DFT results

Q: What does GGA-PBEsol give for BaIrO4Sr (I4mm) (ε_biax = -2% in the (001) plane)?
A: The strain normal to the (001) plane is 1.154 %.